crystal & space group & lab value & functional & result \\
\hline
layered LiVO2 & R-3m & density 4.4 g/cm³ & r2SCAN meta-GGA & D_calc 4.25 g/cc; energy above the convex hull of competing phases 32 meV/atom; cohesive energy E_c 5.53 eV/atom \\
RbGaRh2Se6 & C2/m & - & r²SCAN+rVV10 & total magnetic moment per atom 0.0 μ_B/atom \\
YB₈ & No. 166 & - & r2SCAN meta-GGA & cell volume per atom 8 Å³/atom \\
Ca2FeN2 & Ibam & - & r2SCAN meta-GGA & cell volume per atom 14 Å³/atom \\